formula & symmetry & case & method & remark & result \\
\hline
methylated a-SiO$_{2}$ (SiOCH model) with 2.8 Si-CH$_{3}$ and 1.4 OH per nm² & - & bis(acetylacetonato)dicarbonylruthenium adsorbed on a full inhibitor layer of (dimethylamino)trimethylsilane (bound by SiMe3(NMe2) + H* → SiC3H9* + C2H7N; 0.7 per nm²), 1.45 nm² cell & transition-state theory on ωB97M-V//r2SCAN+rVV10 & not checked against measurements; one patch of a glass that a learned potential made; the slab may have a lower form; with estimated vibrations & Arrhenius activation energy of molecular desorption (250 °C) 0.93 eV; log10 of the rate constant of molecular desorption in s⁻¹ (150 °C) 7.6; log10 of the rate constant of molecular desorption in s⁻¹ (250 °C) 9.7; log10 of the rate constant of molecular desorption in s⁻¹ (350 °C) 11.1 \\
an adlayer of acac on Ru/Si-terminated CsCl-type RuSi(110) & - & 1.7 nm² cell, acac: acetylacetonate & rev-vdW-DF2 & - & work function (2.4 per nm²) 3.69 eV; mean Bader charge per adsorbate (2.4 per nm²) -1.42 e; work function (2.9 per nm²) 3.11 eV; mean Bader charge per adsorbate (2.9 per nm²) -1.24 e; work function (3.5 per nm²) 3.36 eV; mean Bader charge per adsorbate (3.5 per nm²) -1.27 e \\
short-circuited Ir(110)/wurtzite AlN(0001)/Ir(110) capacitor & - & 8 cation planes thick, fcc Ir strained to fit the film, abrupt single-domain model, at the interface that the polarization points away from & r2SCAN+rVV10 & not checked against measurements & areal density of contacts from the film's N to the electrode's Ir 12.0 per nm²; shortest length of contacts from the film's N to the electrode's Ir 2.05 Å; mean length of contacts from the film's N to the electrode's Ir 2.16 Å; areal density of contacts from the film's Al to the electrode's Ir 19.2 per nm²; shortest length of contacts from the film's Al to the electrode's Ir 2.65 Å; mean length of contacts from the film's Al to the electrode's Ir 2.96 Å \\
gas-phase reaction WCl5 + Si(OCH3)(OSiH3)3 → W(CH3O)Cl4 + SiCl(OSiH3)3 & - & second reactant: a molecular model of a methoxy group; surface modeled: silica & PBE0-D3(BJ)//ωB97X-D3(BJ) & not checked against measurements; strong spin-orbit coupling is left out & activation enthalpy at 298 K (from separated reactants, doublet path) 17.8 kJ/mol \\
4H-SiC & P6$_{3}$mc & Cl$_\text{C}$ defect, on the hexagonal site of C, net spin 0 μB at charge +3 and 1 μB at charge +2, in a metastable form at charge +3 & r2SCAN & such barriers missed their lab check, and real ones can be far lower & classical capture barrier from the configuration-coordinate curves (hole capture at charge +2) 0.24 eV; Marcus capture barrier (hole capture at charge +2) 0.37 eV \\
H-Si(100)(2×1) with one Si-H bond on each dimer atom & - & recoil ejection of H from the surface, kick along the outward normal to the H atom, which has 1 H-Si bond to the surface and is outermost, 1.18 nm² cell at 0 K & r2SCAN & this method missed its lab check on differences between elements' cohesive energies & frozen-atom removal energy (to take neutral H far away with every atom frozen) 3.51 eV \\
the aqueous cleavage of the Si-Si bond of Si(SiH3)F2-SiH3 (a cluster model of silicon) by OH⁻ & - & 3 further explicit waters, etchant at 1 mol/L, associative path & ωB97M-V/C-PCM//B3LYP-D4 & this method missed its lab check & Gibbs energy of the product complex relative to the separated reactants (25 °C) -178.3 kJ/mol \\
In$_{2}$O$_{3}$ in the amorphous state & - & O atom (bonded to 4 In; 2.88 Å from the defect) at an O vacancy holding one H (charge +1; as H on metal; the missing O was bonded to 3 In; nearest metals In at 2.3 Å, In at 2.7 Å, In at 2.8 Å, In at 2.8 Å and In at 3.6 Å) & HSE06 on r2SCAN geometries & such values missed their lab check; a learned potential made the glass & quadrupole coupling C_Q of ¹⁷O -2.34 MHz \\
cyclopentadiene adsorbed on Rh(211) & - & - & RPBE//rev-vdW-DF2 & the same calculation in rev-vdW-DF2 missed its lab check & adsorption energy (negative if bound) -1.53 eV; formation energy (against CH4(g) and H2(g)) 4.97 eV \\
zinc-blende InAs & F-43m & Sn on As's site, charge -1, no free-carrier scattering, 1e20 defects/cm³ & r2SCAN + T-matrix and Boltzmann transport & this method missed its lab check on dopants that give free carriers; the defect's scattering is probably a little low; the host's gap nearly or wholly closes in this functional & mean phonon-defect scattering rate (0.5 THz) 0.047 ns⁻¹; mean phonon-defect scattering rate (1 THz) 2.3 ns⁻¹; mean phonon-defect scattering rate (1.5 THz) 67 ns⁻¹; mean phonon-defect scattering rate (2 THz) 34 ns⁻¹ \\
a single In adatom on Al(111) & - & unreacted with the surface & RPBE & the same calculation in r2SCAN+rVV10 missed its lab check & binding energy against the free atom (positive if bound) 1.91 eV \\
Si dangling bond (backed by two Si and one Ge) with added H near the interface of HfO2/SiO2 on Si0.5Ge0.5(001) strained to Si & - & 0.6 Å into the Si0.5Ge0.5 from interface 1, the upper (001) face of Si0.5Ge0.5 against SiO2 & r2SCAN & one site in one model; a lower structure may be missing; includes a wider rearrangement of the stack; the same calculation in HSE06 missed its lab check & binding energy (positive if bound) relative to interstitial H 6.7 Å into the Si0.5Ge0.5 (Fermi level at the VBM of Si0.5Ge0.5) 2.51 eV \\
Ru & P6$_{3}$/mmc & free-standing 0.64 nm thick (0001) film, 3 atomic layers, with 7.9 N atoms/nm² adsorbed in an ordered layer on the top face, 300 K, current along [1-100] & PBEsol on rescaled r2SCAN geometries & not checked against measurements & ballistic conductance per width 12.5 G₀/nm; ballistic conductance per cross-sectional area 1.52 ×10¹⁵ S/m²; ratio to the bulk's ballistic conductance per area 1.08; ratio to the bulk's conductivity (at the same constant relaxation time) 0.621; ratio to the clean film's ballistic conductance (along the same crystal direction) 0.940 \\
the reaction AlClF2* → AlF2* + Cl* on Al/Rh-terminated RhAl(110) & - & - & harmonic transition-state theory on rev-vdW-DF2 & this method missed its lab check on barriers & log10 of the forward rate constant in s⁻¹ (200 °C) 10.3; log10 of the forward rate constant in s⁻¹ (300 °C) 10.7; log10 of the forward rate constant in s⁻¹ (400 °C) 11.0; log10 of the backward rate constant in s⁻¹ (300 °C, per site at unit coverages) 9.5; log10 of the reaction probability per collision from the gas (300 °C) 0.0 \\
amorphous indium gallium zinc oxide with an atomic ratio of In:Ga:Zn = 1:3:2 & - & O atom (neighbours Ga at 1.83 Å (which has 4 O), Ga at 1.89 Å (4 O), Zn at 2.01 Å (4 O)), defect-free, quenched sample 4 & LAK ΔSCF on r2SCAN geometries & not checked against measurements; a learned potential made the glass & core-level O 1s binding-energy shift (relative to its element's mean in the defect-free film) 0.15 eV \\
amorphous oxide of In and Zn in the atomic ratio 1:1 & - & O atom (neighbours Zn at 2.03 Å (which has 4 O), In at 2.09 Å (5 O), In at 2.19 Å (6 O), In at 2.27 Å (6 O)), defect-free, quenched sample 1, 1 eV broadening, energy scale calibrated to ZnO's measured peak & r2SCAN with a full core hole & such values missed their lab check; a learned potential made the glass & onset of the O K-edge absorption (where the cross-section reaches 0.25 Mb) 531.67 eV; centroid of the O K-edge absorption (over 528 to 548 eV) 538.23 eV; peak energy of the O K-edge absorption (1st of 3 peaks) 533.7 eV; peak energy of the O K-edge absorption (2nd of 3 peaks) 536.2 eV; peak energy of the O K-edge absorption (3rd of 3 peaks) 538.5 eV \\